First-principles data

Within DD-RSH-CAM, interstitial Ti in 2H-MoSe2 [P63/mmc] (remark: this charge state isn't settled) is found to have a dNN(Ti–Se) at q = +2 of 2.60 angstrom, a dNN(Ti–Se) at q = 0 of 2.59 angstrom and a dNN(Ti–Se) at q = -1 of 2.58 angstrom.